Computed values

We ran rev-vdW-DF2 on the band of the bend of OH bonded to Ru and Si (mixed with the Si-O stretch of O bonded to Ru and Si; one mode per cell) at the reacting site after the step O-Ru(EtCp)* + N2H4 → O-Ru(NHNH2)* + EtCpH (earlier: Ru(EtCp)(dmpd) binds at O-H and loses dmpd as Hdmpd; dmpd = 2,4-dimethylpentadienyl) on low-cristobalite SiO$_2$(101) (single-silanol coverage: 4.9 nm⁻²) (1.6 nm² cell) (remark: such values missed their lab check in r2SCAN+rVV10; the product may have lower forms) and found that its harmonic frequency is 1035 cm⁻¹.